Calculated properties

Within PBEsol, AsB₂Sb (space group P-4m2) (biaxial ε∥ = +1%, (100) plane) is found to have a volume of 16 Å³ per atom.